Computed values

1. La2AsN (#74): r²SCAN density 6.306 g/cm³, mean nearest-neighbor separation 2.819 Å, lattice constant a 8.148 Å, b lattice parameter 11.55 Å, unit-cell edge length c 8.212 Å